{"compound": "Ga4In2SeTe5", "system": "neutral selenium-on-tellurium antisite (site 5 of 5) in a sheet, supercell size: 36 atoms", "method": "r²SCAN", "remark": "doubtful", "ionization energy [eV]": 5.36}
{"compound": "Cu2O", "space_group": "Pn-3m", "system": "(311) surface, 3.8 Å film", "observed": "Cu2O (Pn-3m): ionisation energy 5.4 eV", "method": "HISS", "ionization energy [eV]": 5.82}
{"compound": "tetragonal Cl2I2MgRb2(100) surface", "space_group": "I4/mmm, no. 139", "system": "5.1 Å slab", "method": "r²SCAN", "ionization energy [eV]": 5.95}
{"compound": "scheelite-type NaO4Re(001) surface", "system": "11.5 Å slab", "method": "r²SCAN", "ionization energy [eV]": 8.41}
{"compound": "orthorhombic HfO8SiTi2(010) surface", "space_group": "Imm2, no. 44", "system": "9.7 Å slab", "method": "TM", "ionization energy [eV]": 6.84}
{"compound": "rhombohedral Ca2Cl2S", "space_group": "R-3m, no. 166", "system": "2D sheet, 1-layer slab", "method": "rev-vdW-DF2", "ionization energy [eV]": 7.23}
{"compound": "MgTl2SiTe4", "space_group": "I-42m", "system": "(100) surface, 4.2 Å film", "method": "HSE06", "ionization energy [eV]": 5.73}
{"compound": "rhombohedral MgPbS2(11-20) surface", "space_group": "R-3m, no. 166", "system": "7.8 Å slab", "method": "r²SCAN", "ionization energy [eV]": 5.37}